DFT results

Calculations on the reaction RhCl(PF3)2* + Al(CH3)2* → Al(CH3)2Cl* + Rh(PF3)2* on Rh(211) with harmonic transition-state theory on rev-vdW-DF2 (remark: this method missed its lab check on barriers; a bond is so stretched that an adsorbate may be little more than its pieces; the barrier may be far too high, as the path may not begin at the reactant's lowest pose; only an estimate, as no saddle converged) yield a log10 k<sub>fwd</sub> (s⁻¹ per site, unit coverages) at 200 °C of 3.4, a log10 k<sub>fwd</sub> (s⁻¹ per site, unit coverages) at 300 °C of 5.0 and a log10 k<sub>fwd</sub> (s⁻¹ per site, unit coverages) at 400 °C of 6.2.
With harmonic transition-state theory on RPBE//rev-vdW-DF2, we obtain for the reaction Mo((CH3)3CN)2(N(CH3)2)2* → Mo((CH3)3CN)2(N(CH3)2)* + N(CH3)2* on Mo(110) precovered with 3.4 C2H5 per nm² (cell cross-section 1.75 nm^2) (remark: the layer rearranges into a higher form than its reference, and a lower one may exist; the barrier may be too high, as the path starts above the reactants' lowest state; may be too fast, as any rise to the separated fragments isn't counted; the reactant is unbound in this method, so this means little) a log10(k<sub>1</sub>/s⁻¹), forward step, T = 200 °C of 13.0, a log10(k<sub>1</sub>/s⁻¹), forward step, T = 300 °C of 13.1 and a log10(k<sub>1</sub>/s⁻¹), forward step, T = 400 °C of 13.1.
Calculations on the reaction Ru(acac)(CO)* → Ru(CO)* + acac* on Ru(10-11) (acac: acetylacetonate) with harmonic transition-state theory on r²SCAN+rVV10//rev-vdW-DF2 (remark: the same calculation in rev-vdW-DF2 missed its lab check on barriers; the barrier may be too low, as DFT didn't follow the whole path) yield a log10(k<sub>1</sub>/s⁻¹), forward step, T = 200 °C of 3.2, a log10(k<sub>1</sub>/s⁻¹), forward step, T = 300 °C of 5.0, a log10(k<sub>1</sub>/s⁻¹), forward step, T = 400 °C of 6.2 and a log10 of the reverse reaction rate per site in s⁻¹ at unit coverages and 300 °C of 4.0.
With harmonic transition-state theory on optB88-vdW//rev-vdW-DF2, we obtain for the reaction CHC* → CH* + C* on Ir(111) (remark: the same calculation in rev-vdW-DF2 missed its lab check on barriers) a log10(k<sub>1</sub>/s⁻¹), forward step, T = 200 °C of 5.0, a log10(k<sub>1</sub>/s⁻¹), forward step, T = 300 °C of 6.3, a log10(k<sub>1</sub>/s⁻¹), forward step, T = 400 °C of 7.2 and a log10 of the reverse reaction rate per site in s⁻¹ at unit coverages and 300 °C of 0.6.